AlTeO₃F (space group P2₁/c, No. 14) (temp. 300 K) was studied in r2SCAN meta-GGA, where its frequency at which the normalised accumulated lattice thermal conductivity for 100 nm crystallites reaches 50% equals 88 cm-1 and its frequency at which the normalised accumulated lattice thermal conductivity for 100 nm crystallites reaches 90% equals 289 cm-1.